Task: estimate the r2SCAN+rVV10 result for BaSrZn₂Bi₄ (space group I4mm).
Answer: electrons per atom (filled shells, Bi 6p) 4.1 and band centre from the Fermi level (filled shells, Bi 6p) -2.30 eV

Task: estimate the r²SCAN result for V₁₂P₇ (space group P6̄).
Answer: electrons per atom (filled shells, V 3d) 4.1, band centre from the Fermi level (filled shells, V 3d) -2.34 eV, electrons per atom (filled shells, P 3p) 3.7 and band centre from the Fermi level (filled shells, P 3p) -5.01 eV

Q: What does r²SCAN give for Sc₁₂TiIn₃ (space group P4/mmm)?
A: The electrons per atom (filled shells, Sc 3d) is 1.8, the band centre from the Fermi level (filled shells, Sc 3d) is -0.99 eV, the electrons per atom (filled shells, Ti 3d) is 2.8, the band centre from the Fermi level (filled shells, Ti 3d) is -0.77 eV, the electrons per atom (filled shells, In 5s) is 1.3 and the band centre from the Fermi level (filled shells, In 5s) is -5.85 eV.

Q: What does r²SCAN give for ScCo3Ru3P4 (space group P-6m2)?
A: The electrons per atom (filled shells, Sc 3d) is 2.0, the band centre from the Fermi level (filled shells, Sc 3d) is -3.08 eV, the electrons per atom (filled shells, Co 3d) is 7.9, the band centre from the Fermi level (filled shells, Co 3d) is -2.21 eV, the electrons per atom (filled shells, Ru 4d) is 7.3 and the band centre from the Fermi level (filled shells, Ru 4d) is -3.21 eV.

Task: estimate the r2SCAN+U+rVV10 result for saltonseaite (K₃NaMnCl₆) (space group R3̄c).
Answer: electrons per atom (filled shells, K 3p) 6.0, band centre from the valence band top (filled shells, K 3p) -12.04 eV, electrons per atom (filled shells, Mn 3d) 5.2, band centre from the valence band top (filled shells, Mn 3d) -2.64 eV, electrons per atom (filled shells, Cl 3p) 5.7 and band centre from the valence band top (filled shells, Cl 3p) -1.96 eV

Task: estimate the r²SCAN result for CaMg6Zn6 (space group Immm).
Answer: electrons per atom (filled shells, Zn 3d) 10 and band centre from the Fermi level (filled shells, Zn 3d) -7.61 eV

Q: What does r²SCAN give for Ni₂MnTe₃ (space group C2/m)?
A: The electrons per atom (filled shells, Ni 3d) is 8.9, the band centre from the Fermi level (filled shells, Ni 3d) is -1.88 eV, the electrons per atom (filled shells, Mn 3d) is 5.5, the band centre from the Fermi level (filled shells, Mn 3d) is -3.22 eV, the electrons per atom (filled shells, Te 5s) is 1.8 and the band centre from the Fermi level (filled shells, Te 5s) is -11.79 eV.

Q: What does r²SCAN give for HfZr₂CoRh₂Al₃ (space group Amm2)?
A: The electrons per atom (filled shells, Rh 4d) is 8.3, the band centre from the Fermi level (filled shells, Rh 4d) is -3.14 eV, the electrons per atom (filled shells, Al 3p) is 2.3 and the band centre from the Fermi level (filled shells, Al 3p) is -3.02 eV.

Q: What does r²SCAN give for KAgF₅ (space group C2/m)?
A: The electrons per atom (filled shells, K 3p) is 6.0, the band centre from the Fermi level (filled shells, K 3p) is -10.04 eV, the electrons per atom (filled shells, Ag 4d) is 8.6, the band centre from the Fermi level (filled shells, Ag 4d) is -4.95 eV, the electrons per atom (filled shells, F 2p) is 5.5 and the band centre from the Fermi level (filled shells, F 2p) is -2.46 eV.

Task: estimate the r2SCAN+rVV10 result for C₁₉H₁₇NS (space group P1̄).
Answer: electrons per atom (filled shells, S 3p) 3.8 and band centre from the valence band top (filled shells, S 3p) -2.17 eV

Q: What does r2SCAN+rVV10 give for HgIn₄I₂Cl₂ (space group C2/m)?
A: The electrons per atom (filled shells, Hg 5d) is 9.9, the band centre from the valence band top (filled shells, Hg 5d) is -7.34 eV, the electrons per atom (filled shells, In 5s) is 1.8, the band centre from the valence band top (filled shells, In 5s) is -4.21 eV, the electrons per atom (filled shells, In 5p) is 1.2 and the electrons per atom (filled shells, I 5p) is 5.2.

Q: What does r²SCAN give for Y₂ScIrGa₃Ge₂ (space group Amm2)?
A: The electrons per atom (filled shells, Ga 4s) is 1.1, the band centre from the Fermi level (filled shells, Ga 4s) is -7.42 eV, the electrons per atom (filled shells, Ga 4p) is 2.2, the band centre from the Fermi level (filled shells, Ga 4p) is -4.06 eV, the electrons per atom (filled shells, Ge 4s) is 1.3 and the band centre from the Fermi level (filled shells, Ge 4s) is -9.30 eV.

Q: What does r²SCAN give for Ag₆CrSiO₈ (space group I4₁/amd)?
A: The electrons per atom (filled shells, Ag 4d) is 9.8, the band centre from the Fermi level (filled shells, Ag 4d) is -3.05 eV, the electrons per atom (filled shells, Cr 3d) is 4.0, the band centre from the Fermi level (filled shells, Cr 3d) is -5.39 eV, the electrons per atom (filled shells, Si 3p) is 0.9 and the band centre from the Fermi level (filled shells, Si 3p) is -5.71 eV.

Q: What does r2SCAN+rVV10 give for C6H16O4SSn (space group P-1)?
A: The electrons per atom (filled shells, C 2p) is 3.3, the band centre from the valence band top (filled shells, C 2p) is -3.72 eV, the electrons per atom (filled shells, O 2p) is 4.9, the band centre from the valence band top (filled shells, O 2p) is -2.83 eV, the electrons per atom (filled shells, S 3p) is 1.5 and the band centre from the valence band top (filled shells, S 3p) is -6.19 eV.

Q: What does r²SCAN give for ScHfFeCu (space group P4mm)?
A: The electrons per atom (filled shells, Cu 3d) is 9.7 and the band centre from the Fermi level (filled shells, Cu 3d) is -3.46 eV.

Task: estimate the r²SCAN result for Ta₂Ni₉Au (space group P4/mmm).
Answer: electrons per atom (filled shells, Ta 5d) 4.1, band centre from the Fermi level (filled shells, Ta 5d) -3.71 eV, electrons per atom (filled shells, Ni 3d) 8.8, band centre from the Fermi level (filled shells, Ni 3d) -2.16 eV, electrons per atom (filled shells, Au 5d) 9.7 and band centre from the Fermi level (filled shells, Au 5d) -5.05 eV